First-principles data

diamond (carbon), Si_C–C_i, charge +1, spin 1/2, about Cs symmetry, nucleus: C with 3 C at 1.30 to 1.44 Å, part of the defect and with the most spin by DFT-HSE06 => A(¹³C) principal value (smallest in magnitude) 79.8 MHz, middle principal component of the carbon-13 HFC tensor (ordered by magnitude) 81.6 MHz, largest-magnitude principal value of the ¹³C hyperfine tensor 289 MHz, core contribution to A_iso(¹³C) -79.9 MHz